Computed values

| Crystal | Symmetry | System | Functional | DOS near E_F (about ±0.2 eV) [states/eV per atom] |
|---|---|---|---|---|
| TaNb5W2 | I4/mmm | (100) surface, 4.6 Å film | r²SCAN | 1.376 |